First-principles data

Formula & System & Method & Remark & Result \\
\hline
interstitial hydrogen in amorphous tin zinc oxide (Sn:Zn = 1:2) & 154-atom cell, configuration 1 & r2SCAN + transition-state theory & a learned potential made the glass; not checked against measurements & ratio of the proton's diffusivity to the deuteron's (at 100 °C) 1.8; ratio of the proton's diffusivity to the deuteron's (at 200 °C) 1.8; ratio of the proton's diffusivity to the deuteron's (at 300 °C) 1.7; ratio of the proton's diffusivity to the deuteron's (at 400 °C) 1.6 \\
interstitial hydrogen in amorphous indium gallium oxide (In:Ga = 1:5) & 180-atom cell, configuration 6 & r2SCAN + transition-state theory & a learned potential made the glass; not checked against measurements & ratio of the proton's diffusivity to the deuteron's (at 100 °C) 1.6; ratio of the proton's diffusivity to the deuteron's (at 200 °C) 1.5 \\
amorphous indium gallium zinc oxide (In:Ga:Zn = 2:1:2 in atomic ratio) with interstitial hydrogen & 161-atom cell, configuration 5 & r2SCAN + transition-state theory & a learned potential made the glass; not checked against measurements & ratio of the proton's diffusivity to the deuteron's (at 100 °C) 1.7; ratio of the proton's diffusivity to the deuteron's (at 200 °C) 1.5; ratio of the proton's diffusivity to the deuteron's (at 300 °C) 1.5; ratio of the proton's diffusivity to the deuteron's (at 400 °C) 1.4 \\